First-principles data

Crystal, Space group, Method, Result, measured
AuCu₂CsSe₂, C2/m, PBE, ρ 5.30 g/cm³; E_hull (compound itself excluded from the hull) -11 meV per atom; cohesion energy 3.16 eV/atom, -
manganese(IV) fluoride, Cmce, r²SCAN+U, ρ 3.72 g/cm³, -
tribarium diarsenate, R3̄m, r²SCAN, ρ 5.57 g/cm³; E_hull (compound itself excluded from the hull) -171 meV per atom; cohesion energy 5.18 eV/atom, density = 5.612 g/cm³ (trigonal)
Tb7MnI12, R-3, r²SCAN+rVV10, ρ 6.05 g/cm³, -
CuMnSrAs₂, I4̄m2, r²SCAN, ρ 5.74 g/cm³; E_hull (compound itself excluded from the hull) 13 meV per atom; cohesion energy 3.69 eV/atom; density of states at the Fermi level 0.22 per eV per atom, -
K4Cu2Fe4O9, C2, r²SCAN, ρ 3.38 g/cm³; cohesion energy 4.47 eV/atom, -
Mn₃Ge₂Sb, P6̄m2, r²SCAN, ρ 7.02 g/cm³; E_hull (compound itself excluded from the hull) 149 meV per atom; cohesion energy 3.36 eV/atom; density of states at the Fermi level 0.43 per eV per atom, -
SiO2, Fd-3m, PBE, ρ 1.92 g/cm³; E_hull (compound itself excluded from the hull) 16 meV per atom; cohesion energy 6.37 eV/atom, "density = 2.2 g/cm³ (β-cristobalite, high-temperature form); SiO2 (phase not stated): cohesive energy = 445.8 kcal/mol (crystalline)"